[r2SCAN+D3(BJ)] Br2 Cd1 I2 Pb1 (C2/m, No. 12), sheared by +1.12% between the [010] and [001] axes: minimum optical phonon frequency ω_min at the Γ point (imaginary modes negative) = 33.04 cm^-1
[EV93] As4 B4 In1 P1 (I-4, No. 82): m_h* (harmonic average over directions) = 0.272 mₑ
[r2SCAN] Al2 Mg1 O6 Sn1 (R3, No. 146), under biaxial strain of +0.5% in the (0001) plane: ε(0) = 11
[SevenNet-l3i5 (machine-learned potential)] Al1 Nb1 Ni6 (P-6m2, No. 187): isotropic shear modulus μ (Hill approximation) = 58.89 GPa, Hill-averaged Young's modulus = 162.2 GPa, elastic constant C11 = 309.5 GPa, elastic constant C12 = 186.1 GPa, elastic constant C13 = 161.5 GPa, elastic constant C33 = 338.7 GPa
[PBEsol+SOC] Al2 Co3 Ru1 (P4mm, No. 99): net spin moment = 0.8 μB per atom
[MACE-MPA-0 (machine-learned potential)] Bi1 La2 Sb2 (Immm, No. 71): minimum optical phonon frequency ω_min at the Γ point (imaginary modes negative) = 44.00 cm^-1
[PET-OMat-S (machine-learned potential)] Pb1 Si3 Sn4 (R3m, No. 160): minimum optical phonon frequency ω_min at the Γ point (imaginary modes negative) = 19.24 cm^-1
[WC] ordered Hf0.5Zr0.5RuBi (P-4m2, No. 115): average DOS within approximately ±0.2 eV of the Fermi level = 1.301 states/eV per atom
[rSCAN] Ag1 Li1 S1 (F-43m, No. 216): m_e* = 0.17 mₑ
[LDA] Ba2 O6 Ru1 Sc1 (Fm-3m, No. 225) (remark: not the ground state; doubtful): formation enthalpy = -2.9 eV/atom
[rMS-RPBEl] B1 V2 (I4/mcm, No. 140): theoretical electronic band gap = 0.0 eV
[PBEsol] YAlV2O8 (I-4) (remark: doubtful): m_e* = 3.16 mₑ
[rSCAN] Be5 Ti1 (P6/mmm, No. 191), constrained to the Be5Hf lattice: average DOS within approximately ±0.2 eV of the Fermi level = 0.319 states/eV per atom
[PBEsol] Cu1 La2 Li1 O2 S2 (P-4m2, No. 115): minimum optical phonon frequency ω_min at the Γ point (imaginary modes negative) = 74.00 cm^-1, average high-frequency dielectric constant = 6.555, zero-frequency electronic refractive index (directional average) = 2.560, Δn (n_e − n_o) = -0.133
[HSE06] C1 N2 Ta1 Ti2 (Cm, No. 8): theoretical electronic band gap = 0.0 eV
[GAM] Pt2 Ta1 (I4/mmm, No. 139) (remark: without LO-TO splitting): highest Γ-point phonon frequency = 175 cm^-1
[SCAN0] Ba1 Bi1 Cu1 Te3 (P2_1/m, No. 11): theoretical electronic band gap = 2.0 eV
[HSE06] Au1 Cu1 Hf1 Zn1 (F-43m, No. 216): K_0 = 139 GPa
[MACE-MPA-0 (machine-learned potential)] Ni1 Pt3 Si8 (Pm-3m, No. 221): K_0 = 146 GPa
[MN12-L] Ba2Ag2SeTeBr2 (P4mm): theoretical min. direct gap = 1.362 eV
[PBEsol] Al2 In3 Zr3 (P-62m, No. 189), constrained to the Ti3In3Al2 lattice: average DOS within approximately ±0.2 eV of the Fermi level = 0.613 states/eV per atom
[r2SCAN+D3(BJ)] S5 V2 (C2/c, No. 15): net spin moment = 0.6 μB per atom
[rSCAN] Al1 N4 Sc2 Y1 (Cmmm, No. 65): volume = 11 Å³ per atom
[PBEsol] Mo3 Pt1 Rh2 (P4/mmm, No. 123) (remark: doubtful): intraband plasma energy for polarisation parallel to the c axis = 5.165 eV
[PET-OMAD-S+D3(BJ) (machine-learned potential)] chalcopyrite CdSnAs2 (I-42d), +2% uniaxial strain along [110]: volume = 27 Å³ per atom
[r2SCAN] Mg2 O3 Zn1 (Cc, No. 9), under biaxial strain of +2.4% in the (001) plane: minimum optical phonon frequency ω_min at the Γ point (imaginary modes negative) = 125.1 cm^-1, average high-frequency dielectric constant = 3.242, zero-frequency electronic refractive index (directional average) = 1.801
[r2SCAN] PtCu2In (P4/mmm): average DOS within approximately ±0.2 eV of the Fermi level = 0.363 states/eV per atom, average Fermi velocity = 7.500 10⁵ m/s, ħω_p (directional average) = 6.888 eV, intraband plasma frequency ω_p (E ∥ ab) = 7.357 eV, intraband plasma energy for polarisation parallel to the c axis = 5.839 eV, product of resistivity and electron mean free path, averaged over directions = 9.312 10⁻¹⁶ Ω m²
[PBEsol] ordered SnS0.8Se0.2 (R-3m, No. 166), constrained to the Pb5S4Se lattice: minimum optical phonon frequency ω_min at the Γ point (imaginary modes negative) = -77.09 cm^-1
[PBEsol] Cl6 Cs1 Mo1 Na1 (P312, No. 149), under biaxial strain of -1.2% in the (0001) plane: net spin moment = 0.2 μB per atom
[PBEsol] Sn3As2SeS5 (P1), +0.5% biaxial strain in the (010) plane: theoretical electronic band gap = 0.0 eV
[GFN1-xTB (tight binding)] ordered GaP0.25As0.5Sb0.25 (R3m, No. 160) (remark: without LO-TO splitting): highest Γ-point phonon frequency = 325 cm^-1
[PBEsol] Pb1 Si1 Sn3 (R3m, No. 160) (remark: without LO-TO splitting): highest Γ-point phonon frequency = 311 cm^-1